Simulation summary

Calculations on Al4PAsSb2 (space group I-4) with r2SCAN+D3(BJ) (remark: doubtful: it includes the strain energy of another functional's geometry) yield a ΔH<sub>f</sub> of -0.41 eV per atom.
Calculations on TiPd<sub>5</sub> (space group #65) with LDA yield a ΔH<sub>f</sub> of -0.51 eV per atom.
With r²SCAN, we obtain for LiTiRhPb (space group F-43m) a ΔH<sub>f</sub> of -0.49 eV per atom.
With optB88-vdW, we obtain for TaSi<sub>2</sub>C<sub>3</sub> (space group #186) a ΔH<sub>f</sub> of -0.07 eV per atom.
With vdW-DF-cx, we obtain for In<sub>3</sub>Al<sub>4</sub>As<sub>7</sub> (space group #160) (remark: doubtful: it includes the strain energy of another functional's geometry) a ΔH<sub>f</sub> of -0.30 eV per atom.
With PET-MAD-S 1.6 (machine-learned potential), we obtain for TaNbB<sub>4</sub> (space group #47) (1 + 1 superlattice) a ΔH<sub>f</sub> of -0.74 eV per atom.
With PBEsol, we obtain for Ga<sub>2</sub>Al<sub>2</sub>N<sub>3</sub>As (space group #25) a ΔH<sub>f</sub> of -0.65 eV per atom.
With r2SCAN+SOC, we obtain for Sr2HfSe4 (space group I4/mmm) a ΔH<sub>f</sub> of -1.88 eV per atom.
With AM05, we obtain for BaMgSe2 (space group Cmcm) (remark: doubtful: it includes the strain energy of another functional's geometry) a ΔH<sub>f</sub> of -1.71 eV per atom.
With LDA, we obtain for Zr4AlAsN2 (space group P-6m2) (remark: doubtful: it includes the strain energy of another functional's geometry) a ΔH<sub>f</sub> of -1.59 eV per atom.
Calculations on Nb<sub>3</sub>In (space group #194) with HSE06 yield a ΔH<sub>f</sub> of 0.02 eV per atom.
With PBEsol, we obtain for TiHf<sub>2</sub>Ge<sub>6</sub> (space group #21) a ΔH<sub>f</sub> of -0.52 eV per atom.
With vdW-DF-cx, we obtain for MoCdInF<sub>6</sub> (space group #149) a ΔH<sub>f</sub> of -2.15 eV per atom.
Calculations on NbAu2 (space group I4/mmm) with OFR2 yield a ΔH<sub>f</sub> of -0.16 eV per atom.
Calculations on Sr4Ag3AuBi4 (space group Cm) with vdW-DF-cx (remark: doubtful: it includes the strain energy of another functional's geometry) yield a ΔH<sub>f</sub> of -0.65 eV per atom.
With MACE-MPA-0 (machine-learned potential), we obtain for Sb<sub>3</sub>Ga<sub>2</sub>As<sub>5</sub> (space group #160) a ΔH<sub>f</sub> of 0.01 eV per atom.